First-principles data

Crystal  Symmetry  Method  Remark  Enthalpy of mixing ΔH_mix from the C2/m end members HfNb5N6 and HfTa5N6 [meV/atom]
HfTa4NbN6  Cm  GGA-PBE  doubtful: the cell and its end members may not have kept one structure  -9.652